Simulation summary

r²SCAN+rVV10 predicts that C₄H₁₈CaCl₂O₈ (C2/c, No. 15) has a main component Vzz of the EFG tensor at Ca of -1.11 ×10²¹ V/m², an asymmetry parameter η of the Ca EFG tensor of 0.75, an abs(CQ) for Ca of 1.09 MHz, a highest-frequency Ca NQR line of 0.220 MHz, a main component Vzz of the EFG tensor at Cl of -1.71 ×10²¹ V/m² and an asymmetry parameter η of the Cl EFG tensor of 0.97.